DFT results

compound	space group	functional	result
CaSc2Te4	P2/m	r²SCAN+rVV10	avg. Bader charge (Ca) 1.46 e; avg. Bader charge (Sc) 1.70 e; avg. Bader charge (Te) -1.22 e
Ba3Bi2TeO9	P-3c1	r²SCAN shifted to the HSE06 gap + SOC	computed onset–gap separation (E_onset − E_gap) 0.34 eV; photon energy at which the direct absorption coefficient reaches 10 μm⁻¹ 2.96 eV; α_dir(589 nm) 0.00 per μm; ideal PCE at 0.5 μm absorber thickness (direct transitions only) 9.4 %
Rb5Br4Cl	I4/mmm	r²SCAN+rVV10	conduction-band effective mass 0.40 m_e
Pd2Au8Sn	C2/m	r²SCAN	optical dielectric constant (real part, 633 nm) -10; dielectric loss factor ε″ at 633 nm wavelength 14
AuP10	P-1	r²SCAN+rVV10	conduction-band effective mass at 2° from [01−1] 0.44 m_e; conduction-band effective mass at 3° from [1−1−1] 0.87 m_e; electron effective mass in a direction tilted 13 degrees from the a axis 2.4 m_e
MgCrF5	P21/c	r²SCAN+U	d(log moment)/d(log volume) 0.01; bulk modulus (K) 51.0 GPa
Mg2FeSbO6	R3	r²SCAN+U shifted to the HSE06 gap	refractive index in the long-wavelength limit 1.95; electronic part of the relative permittivity (εel) 3.78; refractive index at 589 nm 2.00; birefringence in the long-wavelength limit 0.022; birefringence (λ = 589 nm) 0.022; Abbe number Vd 25
Sc3MgC4	Immm	r²SCAN	ratio of absorption cross-section to particle volume for a small sphere suspended in water at wavelengths of 400 to 700 nm 23 μm²/μm³; ratio of absorption cross-section to particle volume for a small sphere suspended in water at wavelengths of 700 to 1350 nm 8.7 μm²/μm³